{"formula": "bare monoclinic HfO2(-111)", "case": "W atom (in F4W; bonded to 4 F, and to 2 O of the surface) of the adsorbed product of the step WF5* → WF4* + F* (earlier: WF6 dissociates at its bond to F), coverage 0.76 per nm²", "xc": "HSE06 ΔSCF on r2SCAN+rVV10 geometries", "remark": "not checked against measurements; the product may have lower forms; less sure, as electrons probably drifted into a level that the hole pulls down; less sure for a transition metal in a compound", "W 4f7/2 binding energy shift relative to W bonded to 6 F in gas-phase WF6 [eV]": -4.30}
{"formula": "bare W(110)", "case": "surface W atom (bonded to 10 W, and to 2 C of the adsorbate; 0.1 Å above the adsorbate-free surface's top heavy atom) beside intact adsorbed Ru(EtCp)2, coverage 0.88 per nm²", "xc": "RPBE ΔSCF on r2SCAN+rVV10 geometries", "remark": "its lab check passed, but had no case like this; partly dissociated, with a bond stretched by over 18%", "ΔBE(W 4f7/2) vs. the substrate peak [eV]": -0.20}
{"formula": "amorphous SiO2 with a surface OH density of 4.1 nm⁻²", "case": "W atom (in Cl4W; bonded to 4 Cl, and to 2 O of the surface) of the adsorbed product of the step O-H* + O-WCl5* → (O)2WCl4* + HCl (earlier: WCl6 binds at O-H and loses Cl as HCl), surface concentration Γ = 0.69 nm⁻²", "xc": "PBEsol ΔSCF on r2SCAN+rVV10 geometries", "remark": "not checked against measurements; one small patch, and a learned potential made the glass; the surface is metastable, as it has a lower form; the product may have lower forms; less sure, as electrons probably drifted into a level that the hole pulls down; less sure for a transition metal in a compound", "W 4f7/2 binding energy shift relative to W bonded to 6 Cl in gas-phase WCl6 [eV]": -0.85}
{"formula": "adsorbate-free Co(0001)", "case": "W atom (in Cl3OW; bonded to O and 3 Cl, and to 3 Co of the surface) of reacted WOCl4 (split into Cl3OW (on Co) and Cl (on Co)), surface concentration Γ = 1.19 nm⁻²", "xc": "RPBE ΔSCF on r2SCAN+rVV10 geometries", "remark": "not checked against measurements; other products may be lower; less sure for a transition metal in a compound", "vacuum-referenced W 4f7/2 BE shift (WF of the adsorbate-free surface added) from W coordinated to O and 4 Cl in WOCl4 vapor [eV]": -5.06}
{"formula": "adsorbate-free Rh(111)", "case": "W atom (in Cl2OW; bonded to O and 2 Cl, and to 2 Rh of the surface) of reacted WOCl4 (split into Cl2OW (on Rh) and 2 × Cl (on Rh)), surface concentration Γ = 1.01 nm⁻²", "xc": "PBEsol ΔSCF on r2SCAN+rVV10 geometries", "remark": "not checked against measurements; other products may be lower; less sure for a transition metal in a compound", "vacuum-referenced W 4f7/2 BE shift (WF of the adsorbate-free surface added) from W coordinated to O and 4 Cl in WOCl4 vapor [eV]": -4.41}
{"formula": "adsorbate-free Ta(110)", "case": "W atom (in ClW; bonded to Cl, and to 4 Ta of the surface) of reacted WCl5 (split into ClW (on Ta) and 4 × Cl (on Ta)), surface concentration Γ = 0.81 nm⁻²", "xc": "r2SCAN ΔSCF on r2SCAN+rVV10 geometries", "remark": "not checked against measurements; other products may be lower; less sure for a transition metal in a compound", "shift in W 4f7/2 core ionisation energy (binding energy plus adsorbate-free surface work function) relative to tungsten attached to 6 F in WF6 gas [eV]": -10.53, "W 4f7/2 binding-energy shift excluding final-state relaxation, with the pre-adsorption surface work function added (reference: W bonded to 6 F in gas-phase WF6) [eV]": -6.21, "final-state (FS) term of the W 4f7/2 CLS (ref. W bound to 6 F in WF6 gas, adsorbate-free surface WF added) [eV]": -4.32}